Computed values

Calculations on YbNi4B (P6/mmm) with r2SCAN yield an average volume per atom of 12 Å³ per atom.

Calculations on rhombohedral Hf2V3Al (R-3m) with r2SCAN yield an electric field gradient Vzz at Hf of -12.2 ×10²¹ V/m², an asymmetry parameter η of the Hf EFG tensor of 0.49, a magnitude of the Hf quadrupole coupling constant of 992 MHz, a highest zero-field quadrupole resonance frequency of the Hf nuclei of 207 MHz, an electric field gradient Vzz at V of 0.87 ×10²¹ V/m² and an asymmetry parameter η of the V EFG tensor of 0.11.

With r2SCAN, we obtain for triclinic CsAuI4O12 (P-1) a n(Cs 5p) per atom summed over filled states of 6.0, a Cs 5p-band center vs. VBM (occupied states) of -5.42 eV, a n(Au 5d) per atom summed over filled states of 8.8, an Au 5d-band center vs. VBM (occupied states) of -3.40 eV, a n(I 5p) per atom summed over filled states of 2.2 and an I 5p-band center vs. VBM (occupied states) of -4.97 eV.

With r2SCAN, we obtain for Zr3Co2NiAl3 (P-62m) a CIELAB lightness L* of 82, an a* value of 1, a color parameter b* of 4 and a chroma C* of 4.